transition-state theory on optB88-vdW//r²SCAN+rVV10 (no better than guessing on published processes) predicts that the initial uptake of tetrakis(dimethylamido)hafnium after the inhibitor CF3COOH (100 Pa; a full layer wherever it stays) on pristine W(110) compared with an amorphous Si3N4 surface carrying 4.3 NH2 and 4.3 NH groups per nm² (precursor partial pressure 10 Pa) (remark: r2SCAN+rVV10 missed its lab check on sticking probabilities; first steps on ideal surfaces, not a film's selectivity; one patch of a glass that a learned potential made; the slab has a lower form; this approach missed its lab check on selectivity; uptake on Si3N4 is rough; uptake on W(110) is rough) has a log10 of the uptake rate on W(110) over that on Si3N4 (150 °C) of 15.7, a log10 of the uptake rate on W(110) over that on Si3N4 (250 °C) of 14.6 and a log10 of the uptake rate on W(110) over that on Si3N4 (350 °C) of 13.9.